{"formula": "CsNaSnSi5As6", "sg": "P21/m", "xc": "r2SCAN", "volume [Å³ per atom]": 28.8}